Computed values

Crystal & Symmetry & Case & Theory & Remark & Result \\
\hline
α-quartz SiO2 & P3221 & interstitial F next to interstitial H, charge 0, atom: Si with 3 O at 1.60 to 1.62 Å and 1 F at 1.62 Å, 1.6 Å from the defect & DFT (r2SCAN) & - & ground-state q_Bader(Si) 3.24 e; defect-induced change in the Bader charge on silicon 0.01 e \\
Si(100)-p(2×2) (clean, buckled dimers) & - & surface Si atom (bonded to 3 Si, and to Mg of the adsorbate; level with the adsorbate-free surface's top heavy atom; one of 2 alike) beside intact adsorbed MgCp2, adsorption density 0.85 nm⁻² & r²SCAN on r²SCAN+rVV10 geometries & partly dissociated, with a bond stretched by over 18% & Bader atomic charge q(Si) in the electronic ground state -0.21 e; net Bader charge of the core-ionized silicon atom, core-hole charge included -1.30 e \\
pristine NiSi(010) in the Pnma setting with b as the smallest lattice parameter & - & surface Si atom (bonded to 4 Ni and Si, and to F of the adsorbate; level with the adsorbate-free surface's top heavy atom) beside intact adsorbed WF6, adsorption density 0.89 nm⁻² & r²SCAN on r²SCAN+rVV10 geometries & the thin slab distorts; the surface is metastable, as it has a lower form; partly dissociated, with a bond stretched by over 18%; at best metastable, as a reacted form is lower & Bader atomic charge q(Si) in the electronic ground state 0.91 e; net Bader charge of the core-ionized silicon atom, core-hole charge included 0.25 e \\
β-Si3N4 & - & Y-on-Si substitution, charge -1, atom: Si with 4 N at 1.65 to 1.74 Å, 3.2 Å from the defect & DFT (r2SCAN) & - & ground-state q_Bader(Si) 3.09 e; defect-induced change in the Bader charge on silicon 0.01 e \\